Computed values

Calculations on Y2Ag2ZrTiS8 (C2/m, #12) with PET-OMat-S (machine-learned potential) yield a transverse speed of sound in a polycrystal of 2.339 km/s and an elastic Debye temperature of 274.6 K.